HCOOH adsorbate on Cu(111)
functional: r2SCAN+rVV10//rev-vdW-DF2
remark: the same calculation in rev-vdW-DF2 missed its lab check
adsorption energy (negative if bound): -0.62 eV
formation energy (against H2O(g), CH4(g) and H2(g)): 1.63 eV

AlH2(Me-amd) adsorbed on Al/Ni-terminated NiAl(110), Me-amd: N,N'-dimethylacetamidinate
functional: optB88-vdW//rev-vdW-DF2
remark: the same calculation in rev-vdW-DF2 missed its lab check
adsorption energy (negative if bound): -2.04 eV
formation energy (against Al(s), CH4(g), NH3(g) and H2(g)): 1.79 eV

vinyltrimethylsilane adsorbed on α-cristobalite SiO2(101) with 4.9 single silanols per nm², coverage 0.61 per nm², intact
functional: HSE06-D3//r2SCAN+rVV10
remark: the same calculation in r2SCAN+rVV10 missed its lab check
adsorption energy (negative if bound): -0.69 eV

NbCl₅ adsorbed on hydroxylated monoclinic HfO₂(-111) with 2.3 × 10¹⁴ terminal and 2.3 × 10¹⁴ bridging OH per cm², coverage 0.76 per nm², intact
functional: RPBE-D3//r2SCAN+rVV10
remark: not checked against measurements; a bond of the surface opens
adsorption energy (negative if bound): -2.42 eV

TiCl₄ adsorbate on a hydroxylated α-Al₂O₃(0001) surface with a bridging OH coverage of 15.3 per nm², coverage 0.73 per nm², intact
functional: RPBE-D3//r2SCAN+rVV10
remark: not checked against measurements
adsorption energy (negative if bound): -1.04 eV

SiMe3(NHSiMe3) adsorbed on bare Si(100), with buckled dimers (p(2×2)), coverage 0.85 per nm², intact
functional: HSE06-D3//r2SCAN+rVV10
remark: the same calculation in r2SCAN+rVV10 missed its lab check; at best metastable, as a reacted form is lower in r2SCAN+rVV10
adsorption energy (negative if bound): -1.38 eV

Mo(CO)₆ on CO/Mo(110) at a precoverage of 4.6 CO/nm², 1.75 nm² cell
functional: r2SCAN+rVV10//rev-vdW-DF2
remark: the same calculation in rev-vdW-DF2 missed its lab check on clean surfaces
adsorption energy (negative if bound): -4.78 eV
change in adsorption energy from the clean surface (positive if weaker): 0.48 eV

pyridine adsorbed on bare amorphous InGaZnO4, coverage 0.86 per nm², intact
functional: RPBE-D3//r2SCAN+rVV10
remark: not checked against measurements; one small patch, and a learned potential made the glass
adsorption energy (negative if bound): -1.69 eV

pyrrole adsorbed on bare Co(0001), coverage 1.19 per nm², intact
functional: vdW-DF2
remark: the same calculation in r2SCAN+rVV10 missed its lab check
adsorption energy (negative if bound): -0.52 eV

clean p(2×2) Ge(100) with tilted (buckled) surface dimers and adsorbed N₂O, coverage 0.78 per nm², intact
functional: HSE06-D3//r2SCAN+rVV10
remark: the same calculation in r2SCAN+rVV10 missed its lab check; at best metastable, as a reacted form is lower in r2SCAN+rVV10
adsorption energy (negative if bound): -0.29 eV

octafluorocyclobutane adsorbed on a free monolayer of MoS2, coverage 0.72 per nm², intact
functional: RPBE-D3//r2SCAN+rVV10
remark: not checked against measurements
adsorption energy (negative if bound): -0.23 eV

trisilylamine adsorbed on TiN(111), with a full layer of O in the places of the next N, coverage 1.08 per nm², intact
functional: rev-vdW-DF2
remark: not checked against measurements; an idealized termination
adsorption energy (negative if bound): -0.49 eV